Computed values

Within BEEF-vdW on rev-vdW-DF2 geometries, an ordered monolayer of the carboxylic acid C12H25NO2 (R-COOH → RCOO* + ½ H2, R = 11-aminoundecyl) on bare Cu(100) surface (Γ = 3.94 molecules nm⁻², 1/cell) (remark: this kind of calculation missed its lab check; such changes were mostly too negative) is found to have an overlayer-induced change in work function ΔW of -0.38 eV.
Within r2SCAN+rVV10, substitutional Si at the B site with an adjacent H adatom in a freestanding h-BN monolayer (remark: depends on the cell's size; not checked against measurements) is found to have a formation energy when neutral (from diamond-structure Si, H2 gas and α-B) of 1.19 eV.